Simulation summary

[Bi(C2H3O2)(H2O)6]2+ in water, dodecahedral, singlet, ligand bound by 2 carboxyl O; ligand, in any protonation state: acetate
functional: ωB97M-V/SMD//B3LYP-D4 with no outer waters
WBI_min(Bi–O_carboxyl): 0.26
largest Wiberg bond index between Bi and a carboxyl O of the ligand: 0.32
lowest Bi–OH2 Wiberg bond index: 0.17
largest Bi–water Wiberg bond order: 0.25